Computed values

Crystal	Case	Theory	Bulk resistivity × MFP, basal plane [10⁻¹⁶ Ω m²]	c-axis resistivity scaling figure of merit (ρ$_{0λ}$) [10⁻¹⁶ Ω m²]
hcp Zr	at a pressure of 6 GPa	DFT (PBE)	13.04	8.321